Calculated properties

Hg$_2$ZnTe$_3$ [C2, #5], +0.5% [100] uniaxial strain | PBE | largest Te–ligand distance in the first coordination shell 2.769 angstrom | average lateral strain -0.279 %
Pb3Zn3S5Se [P3m1] | MACE-MPA-0 (machine-learned potential) (remark: without LO-TO splitting) | highest phonon wavenumber at q = 0 (without LO–TO splitting) 276 cm-1
PdCrO2 [C2/m] | PBE | smallest first-neighbour distance of palladium 2.027 angstrom | largest Pd–ligand distance in the first coordination shell 2.027 angstrom
InVN$_2$Cl$_2$ [Cm, #8], -1% isotropic strain within the (100) plane | LDA | theoretical minimum direct band gap 1.376 eV
MgCdAsCl [P3m1, #156] | PBEsol | E$_{form}$ -0.5 eV atom⁻¹
Si3GeSn2 [Imm2], +2% biaxial strain in the (001) plane | PBE | average volume per atom 26 Å^3/atom
SrHfO$_3$ [P4/mbm, #127], -1.5% isotropic strain within the (110) plane | PBE0@PBE | theoretical bandgap 6.2 eV [experimental value: unstrained SrHfO3 (cubic perovskite, Pm-3m): band gap 6.1 eV]
ordered InSe$_{0.75}$S$_{0.25}$ [P3m1, #156] | LDA | E$_{form}$ -0.5 eV atom⁻¹